Simulation summary

crystal	symmetry	theory	theoretical density [g/cm³]	energy relative to competing phases [meV per atom]	cohesive energy Ec [eV atom⁻¹]
PbZnIn2O6	R3, rhombohedral	DFT-r2SCAN	7.91	32	4.10
ZnAl2Se2S2	C2, monoclinic	r²SCAN+rVV10	3.66	18	4.04